Computed values

| compound | case | functional | remark | initial-state contribution to the O 1s binding energy shift from the average over O atoms in the defect-free film [eV] | initial-state ΔBE(O 1s) vs. the same atom without the defect [eV] |
|---|---|---|---|---|---|
| glassy InGaZnO4 | O atom (bonded to 3 In; 3.42 Å from the defect) at an O vacancy holding one H (charge +1; as H on metal; the missing O was bonded to 3 In and 1 Zn; nearest metals Zn at 1.8 Å, In at 2.1 Å, In at 2.4 Å, In at 2.5 Å and Ga at 3.6 Å) | DFT (r2SCAN) | not checked against measurements; a learned potential made the glass; without the cell's charged background, about 0.2 eV higher per unit of positive charge; with the core hole its sign may differ | -0.32 | 0.10 |